First-principles data

crystal & case & functional & remark & result \\
\hline
gas-phase ligand exchange Al(CH3CH(CH3)O)(CH3)2 + SiH2Cl2 → Al(CH3CH(CH3)O)(CH3)Cl + SiH2ClCH3 & - & ωB97X-D3(BJ) & - & reaction entropy at 298 K and 1 bar -18.2 J/(mol K); zero-point contribution to the reaction enthalpy 4.4 kJ/mol \\
Si(111) with chlorine termination & reaction GeCl2(g) + Cl* → GeCl3* (insertion in a surface bond) at a surface Si atom, slab area 1.15 nm² per cell & r2SCAN+rVV10 & not checked against measurements & activation barrier (from the adsorbed state) 1.45 eV; transition-state energy (relative to the separated reactants) 1.13 eV; reverse barrier 0.73 eV; overall barrier (largest rise from any state to a later one) 1.45 eV \\